Computed values

r2SCAN+rVV10 with HSE06 band edges + a hydrogenic model with r2SCAN's band mass gives P on Se's site in 2H-WSe2 (P63/mmc) (in the growth that favours it most, with chemical potentials relative to the elements of -0.39 eV for P and -0.68 eV for Se) (remark: not checked against measurements) a formation energy in the 0 charge state with the Fermi level at the valence band maximum of 1.22 eV.

rev-vdW-DF2 predicts that CHCHCCH$_2$O* + O* → CCHCCH$_2$O* + OH* on Ru(10$\bar{1}$1) (remark: not checked against measurements) has an energy of reaction with all species adsorbed separately of 0.46 eV.

DFT-LDA predicts that titanium-doped HfO$_2$ in the polar Pca2_1 phase, Ti on 25% of cation sites (zero stress, single Hf$_{24}$Ti$_8$O$_{64}$ SQS, single domain, axis 1 ∥ long axis, axis 3 ∥ P (fluorite reference)) (remark: not checked against measurements) has a stiffness matrix element C44 of 87 GPa, a stiffness matrix element C55 of 88 GPa and a stiffness matrix element C66 of 134 GPa.

PBE0-D3(BJ)//ωB97X-D3(BJ) gives gaseous IrMeF3 (name: trifluoro(methyl)iridium) (remark: not checked against measurements; a ground state's spin is unsure) a first vertical ionization energy of 10.84 eV, an adiabatic ionization potential of 9.59 eV, an electron affinity at the fixed neutral geometry of 3.10 eV and an adiabatic electron affinity EA_ad of 3.61 eV.

PBEsol ΔSCF on r2SCAN+rVV10 geometries gives a C atom (bonded to H and 2 C, and to W of the surface; C-C 1.44 to 1.46 Å, C-surface W 2.51 Å) of intact adsorbed pyridine on pristine W(110) (at a coverage of 0.88/nm²) (remark: its lab check passed, but had no case like this) a C 1s core-level binding energy relative to E$_F$ (calibrated against one experimental peak) of 284.66 eV.

ωB97M-V//ωB97X-D3(BJ) gives the gas-phase dissociation CoCp(CNMe)⁻ → Co(CNMe) + Cp⁻ (CNMe: methyl isocyanide) (remark: not checked against measurements; spin-contaminated) an E$_{diss}$ at 0 K of 2.48 eV.

LAK on r2SCAN geometries gives an In atom (bonded to 5 O at 2.06 to 2.24 Å) in amorphous indium gallium oxide with an atomic In:Ga ratio of 3:1 (defect-free, melt-quenched sample 2) (remark: such values missed their lab check, which had only other elements; a learned potential made the glass) a ¹¹⁵In nuclear quadrupole coupling constant (C_Q) of -144 MHz.

HSE predicts that Ca,O-codoped wurtzite Al$_{0.67}$Sc$_{0.33}$N with 4.17% of the cation sites occupied by Ca and 4.17% of the anion sites by O (zero stress, one Al$_{30}$Sc$_{16}$Ca$_2$N$_{46}$O$_2$ special quasirandom structure (SQS)) has a κ$_⊥$ (static, perpendicular to c, fixed strain) of 9.35 and an ε$_{zz}$ (static, z ∥ c) at constant strain of 14.25.

r2SCAN-D4//ωB97X-D3(BJ) predicts that the gas-phase dissociative ionization e⁻ + BCl(NMe2) → BCl⁺ + NMe2 + 2 e⁻ (remark: not checked against measurements) has a thermochemical threshold at 0 K of 13.41 eV.

r2SCAN+rVV10 gives a single Al adatom on Cu(111) (remark: this method missed its lab check on barriers) a lowest hopping diffusion barrier of 0.049 eV.

HSE gives GaPdSc (Pnma, #62) (r2SCAN-optimized geometry with lattice parameters b < a < c) a v$_F$ (Fermi-surface average) of 6.91 ×10⁵ m/s.

ωB97M-V//r2SCAN+rVV10 predicts that the reaction O-H* + RuO4 → O-RuO3(OH)* on methylated amorphous SiO$_2$ with 2.8 Si-CH$_3$/nm² and 1.4 OH/nm² (model of SiOCH) (simulation cell cross-section 1.45 nm²) (remark: not checked against measurements; its electronic state is in doubt; one patch of a glass that a learned potential made; the slab may have a lower form) has a reaction energy with the products still adsorbed, referenced to the separated reactants of 0.70 eV.